We ran r²SCAN+rVV10 on r²SCAN geometries on an extra Ba atom in FSG dielectric (SiOF) (7% F) (charge 0, mean over cells' lowest sites) (remark: not checked against measurements; the glass is a bond-switching model) and found that its solution energy referenced to bulk Ba is -1.21 eV and its solution energy relative to a free barium atom is -3.41 eV.